* TiI4 on mono-Cl-terminated Si(100)-(2×1), both dimer atoms carrying one Cl each, coverage 0.85 per nm², intact: r²SCAN+rVV10 (remark: at best metastable, as a reacted form is lower in r2SCAN+rVV10) minimum non-bonding separation of adsorbate I from surface Cl 3.81 Å, largest change in d(I–Ti) from the free to the adsorbed molecule 0.008 Å